Simulation summary

According to r²SCAN molecular dynamics, a knocked-on carbon atom in SiC (silicon carbide) [P6₃mc, hexagonal] (single 67.5 eV recoil event, 4H structure, one of the nonequivalent lattice sites, 4-fold coordinated by Si, 192-atom simulation cell, T = 0 K, initial velocity along [0.01 0.04 -0.05 1] at 69° to a nearest-neighbor direction, aimed 0.1 Å wide of the Si atom 3.1 Å ahead) has a recoil atom displacement after 269.81 fs of 0.41 Å, a recoil atom displacement after 405.25 fs of 0.29 Å and a recoil atom displacement after 609.22 fs of 0.47 Å.

At the r²SCAN molecular dynamics level, a knocked-on sulfur atom in WS₂ (tungsten disulphide) (2H polytype (3 W neighbours), 150-atom box at 0 K on the r2SCAN+rVV10 lattice, knock-on velocity parallel to [-0.18 -0.82 1 0.12], 50° from head-on at a bonded neighbour, clearing the W atom 3.9 Å ahead by 0.8 Å, single 11.9 eV knock-on run) shows a recoil atom displacement after 442.15 fs of 1.64 Å.

At the r²SCAN molecular dynamics level, a knocked-on selenium atom in WSe₂ (tungsten diselenide) (2H stacking, CN = 3 (W), 150-atom cell, 0 K, cell parameters from r2SCAN+rVV10, launched about 3° from a bond line, towards the bonded atom, 3° off the nearest bond, 46° to c, miss distance 0.1 Å from the W atom 2.5 Å in front, one MD trajectory, 35.7 eV PKA) shows a recoil atom displacement after 6.09 fs of 0.56 Å, a recoil atom displacement after 8.71 fs of 0.78 Å, a recoil atom displacement after 13.79 fs of 1.08 Å, a recoil atom displacement after 20.2 fs of 1.09 Å, a recoil atom displacement after 27.2 fs of 0.84 Å and a recoil atom displacement after 42.1 fs of 0.27 Å.

At the r²SCAN molecular dynamics level, a knocked-on boron atom in BN (boron nitride) [F4̄3m, cubic] (struck atom bonded to 4 N, 27.1 eV transferred, single event, 184 atoms per cell, 0 K, initial momentum ~3° off [110] and 38° off the direction to a bonded atom, B lying 2.5 Å downrange at a lateral offset of 0.1 Å) shows a recoil atom displacement after 23.72 fs of 2.36 Å, a recoil atom displacement after 35.09 fs of 2.66 Å, a recoil atom displacement after 52.34 fs of 2.72 Å, a recoil atom displacement after 77.36 fs of 2.74 Å and a recoil atom displacement after 114.63 fs of 3.04 Å.

According to r²SCAN molecular dynamics, a knocked-on tellurium atom in Sb₂Te₃ (antimony(III) telluride) (tetradymite structure, PKA bonded to 3 Sb, 140-atom supercell at 0 K, r2SCAN+rVV10 lattice, recoil about 3° off a bond axis, pointing toward that neighbour, 3° from the nearest bond direction, 53° from the c axis, impact parameter 0.2 Å with the Sb atom 3.0 Å ahead, single trajectory at 35.7 eV recoil energy) has a recoil atom displacement after 77.41 fs of 1.48 Å, a recoil atom displacement after 116.74 fs of 1.29 Å, a recoil atom displacement after 174.71 fs of 0.84 Å, a recoil atom displacement after 260.64 fs of 0.18 Å, a recoil atom displacement after 394.69 fs of 0.55 Å and a recoil atom displacement after 589.69 fs of 1.15 Å.

At the r²SCAN molecular dynamics level, a knocked-on gallium atom in GaN (gallium(III) nitride) [P6₃mc, hexagonal] (wurtzite, PKA bonded to 4 N, 192-atom supercell at 0 K, recoil direction [0.91 -0.22 -0.69 -1], 48° from the direction to a bonded neighbor, impact parameter 0.9 Å with the N atom 4.5 Å ahead, single trajectory at a PKA energy of 29.7 eV) shows a recoil atom displacement after 6.21 fs of 0.55 Å, a recoil atom displacement after 8.72 fs of 0.77 Å, a recoil atom displacement after 11.3 fs of 0.98 Å, a recoil atom displacement after 18.16 fs of 1.50 Å, a recoil atom displacement after 25.73 fs of 2.02 Å and a recoil atom displacement after 38.07 fs of 2.73 Å.